DFT results

At the B2GP-PLYP-D3(BJ)//ωB97X-D3(BJ) level, the gas-phase dissociative ionization e⁻ + AlHMe2 → AlMe2 + H⁺ + 2 e⁻ (remark: not checked against measurements) shows a thermochemical reaction threshold ΔE(0 K) of 17.12 eV.
At the rev-vdW-DF2//r2SCAN+rVV10 level, the reaction MoO2Cl2 → MoOCl2* + O* on Si(100)-(2×1):H with one H per dimer atom (supercell area of 1.18 nm²) (remark: not checked against measurements; the path was followed in a higher electronic state) shows a ΔE, separated reactants → adsorbed products, annealed surface of -0.58 eV.
According to rev-vdW-DF2, H2O* + Cl* → HCl* + OH* over Rh(111) at an Cl precoverage of 6.0 per nm² (A = 1.01 nm²) (remark: this method missed its lab check on clean surfaces' barriers; the barrier may be too high, as the path starts above the reactants' lowest state; the clean surface's value is doubtful) has a change in transition-state energy from the clean surface, with both energies relative to the gas of 0.42 eV.
According to r²SCAN, an O atom (neighbours Zn at 1.85 Å (which has 4 O), Zn at 1.98 Å (4 O), Zn at 2.00 Å (4 O), In at 2.26 Å (6 O); 2.45 Å from the defect) at interstitial H (charge 0; as H on metal; nearest metals Zn at 1.8 Å, Zn at 2.4 Å, Ga at 2.4 Å, In at 2.5 Å and In at 2.9 Å) in InGaZnO4 (amorphous) (remark: a learned potential made the glass; this form is never the stable one in HSE06) has an oxygen-17 isotropic hyperfine coupling (HFC) of -26.0 MHz, a principal value of A(¹⁷O) with the smallest magnitude of -10.1 MHz, a ¹⁷O hyperfine coupling Ayy (intermediate-magnitude principal value) of -10.1 MHz and a largest-magnitude principal value of the ¹⁷O hyperfine tensor of -57.6 MHz.
According to HSE06-D3(BJ)//r2SCAN+rVV10, the reaction SiHCl3(g) → SiHCl2* + Cl* (dissociative adsorption) at the two atoms of one dimer (bare Ge and bare Ge) on H-terminated Ge0.875Sn0.125(001)-(2×1) apart from the reaction site, pseudomorphically strained to Ge (−1.9%) (surface supercell of 2.56 nm²) (remark: not checked against measurements; one random arrangement of the alloy) has an adsorption energy prior to reaction, negative for binding of -0.54 eV and a reaction energy with the separated reactants as the zero of energy, to the product of -1.75 eV.
At the HSE06 level, V_O in amorphous In-Ga-Zn-O (In:Ga:Zn = 2:1:1 at. ratio) (sample #5 (171 atoms), Fermi level at the CBM, relative to ½O2) (remark: a learned potential made the glass; not checked against measurements) shows an E_form,min + E_mig (long-range), charge +2 of 3.35 eV.
According to r2SCAN-D4/SMD//B3LYP-D4, the wet-etch reaction in which aqueous OH⁻ breaks the Si-Si bond of silicon modeled as a SiH2(OH)-Si(OH)3 cluster (1 M etchant, 3 more waters treated explicitly, associative channel) (remark: this method missed its lab check; the change with temperature is unreliable) has a decadic logarithm of the Eyring–Polanyi rate per bond in s⁻¹ at 80 °C with etchant at 1 mol dm⁻³ of 2.8.
At the r2SCAN+rVV10 level, the band of the rock of CH3 bonded to Si (the 2nd highest in wavenumber of 3 such; one mode per cell) at the reacting site after the step O-H* + SiMe3Cl → O-SiMe2Cl* + CH4 on SiO2 (amorphous, surface OH: 4.1 nm⁻²) (simulation cell of 1.5 nm²) (remark: not checked against measurements; one small patch, and a learned potential made the glass; the product may have lower forms) shows a surface-normal component of the infrared intensity per cell of 0.1 km/mol.
At the r²SCAN level, an O atom (bonded to 2 In and 2 Zn at 1.96 to 2.24 Å) in amorphous In-Ga-Zn oxide (In:Ga:Zn = 5:1:6) (defect-free, quenched sample 1) (remark: such values missed their lab check; a learned potential made the glass) shows an electric quadrupole coupling constant C_Q of the O-17 nucleus of -1.50 MHz and an asymmetry parameter η of the electric field gradient tensor of 0.43.
At the RPBE-D3//r2SCAN+rVV10 level, the TiCl4/GaSb(110) adsorption system with a bare substrate (molecular adsorbate, areal density 0.63 nm⁻²) (remark: the same calculation in r2SCAN+rVV10 missed its lab check) shows an adsorption energy E_ads (negative = exothermic) of -0.72 eV.
At the ωB97M-V/SMD//B3LYP-D4 level, the second transition state in the aqueous cleavage of the Ga-P bond of Ga(OH)2(H2O)-PH2 (a cluster model of GaP) by HF2⁻ (3 further explicit waters, etchant at 1 mol/L, a path on which the metal first binds the new group; at this point: H transfer) shows a Wiberg bond order (WBO) of the gallium–phosphorus bond to the leaving group of 0.76, an IAO charge on the central Ga atom of 1.22 e and an IAO partial charge of the leaving phosphorus atom of 0.06 e.
According to PBE0-D3(BJ), gaseous [InH2(SMe)]2 has an electric dipole moment of 0.03 D, a HOMO level of -7.21 eV, a calculated energy difference between the LUMO and the HOMO of 6.40 eV, a ZPE correction to the electronic energy of 272.8 kJ mol⁻¹, a S°_298 of 475 J/(mol K) and a harmonic wavenumber of the strongest infrared band of 1837 1/cm.
According to RPBE//rev-vdW-DF2, the reaction Ti(N(CH3)2)(NH3)* → Ti(HN(CH3)2)(NH2)* on N/Ti-terminated TiN(100) (remark: this method puts whole depositions too far uphill) has a ΔEr (each adsorbed species calculated separately) of -0.24 eV.
According to r2SCAN+rVV10 with HSE06 band edges, a substitutional Zr impurity at the In site (ZrIn) in ZB indium arsenide (at the chemical-potential limit giving the lowest formation energy, Δμ(Zr) = -2.44 eV, Δμ(In) = -0.45 eV (elemental references)) (remark: not checked against measurements) has a formation energy (charge +1, Fermi level at VBM) of 1.16 eV and a formation energy (EF = Eg/2) of 1.38 eV.
At the ωB97M-V//r2SCAN+rVV10 level, SiH(NMe2)3 adsorbed on AlN(0001), with NH2 on three in four of the top Al atoms and NH3 on the rest (coverage 1.00 per nm², intact) (remark: not checked against measurements; the slab has an unscreened polarization field) shows an adsorption energy E_ads (negative = exothermic) of -0.71 eV.
According to LAK on r2SCAN geometries, Si (Fd-3m) doped with 0.781 at.% substitutional N (3.9×10²⁰ cm⁻³) (neutral impurities periodically arranged on sites of 3m symmetry, undoped crystal's r2SCAN cell dimensions, no spin-orbit interaction) (remark: not checked against measurements; another form is close in energy, and other methods may prefer it) has a spin magnetic moment per dopant atom of 1 Bohr magnetons, a μ(N) of 0.06 Bohr magnetons and a magnetic moment on the neighbours of N of 0.25 Bohr magnetons.